formula & symmetry & functional & remark & result \\
\hline
VLi₂NaO₄ & #121 & LMBJ & doubtful & hole mass (harmonic mean over directions) 4.913 m_e \\
B₅N₂PAs₂ & #8 & LDA & - & hole mass (harmonic mean over directions) 0.315 m_e \\
ordered AlP₀.₇₅As₀.₂₅ & #160 & PBEsol & - & hole mass (harmonic mean over directions) 0.339 m_e; shear modulus (Hill average) 44.14 GPa; Young's modulus (Hill average) 112.5 GPa; elastic constant C11 150.6 GPa; elastic constant C12 53.89 GPa \\
ZnNaCl₃ & #36 & r2SCAN+D3(BJ) & - & hole mass (harmonic mean over directions) 1.586 m_e; shear modulus (Hill average) 7.06 GPa; Young's modulus (Hill average) 18.76 GPa; Poisson's ratio (Hill average) 0.328 \\